Crystal	System	Method	Remark	Isotropic ¹¹⁵In hyperfine coupling a [MHz]	Axial ¹¹⁵In hyperfine coupling b (A∥ = a + 2b) [MHz]
InP (indium phosphide)	H interstitial, charge 0, spin 1/2, about C3v symmetry, nucleus: In with 3 P at 2.58 Å, with the most spin	HSE06 hybrid DFT	this charge is never the stable one; the isotropic part lacks core polarization	3591	110
bixbyite In2O3	defect pair of Zn at the In position and Mg at the In position, charge -1, spin 1/2, on the In site with 6 O at a mean 2.18 Å and the In site with 6 O at a mean 2.19 Å, about C1 symmetry, nucleus: In with 6 O at 2.14 to 2.26 Å, 2.26 Å from the atom with the most spin	HSE06 hybrid DFT	this charge is never the stable one; the isotropic part lacks core polarization	-58.3	-2.51
monoclinic HfO2	defect pair of Lu at the Hf position and In at the Hf position, charge -1, spin 1/2, about C1 symmetry, nucleus: In with 7 O at 2.11 to 2.38 Å, part of the defect, 2.28 Å from the atom with the most spin	PBEsol on HSE06 geometries	this charge is never the stable one; the isotropic part lacks core polarization	-64.1	-0.80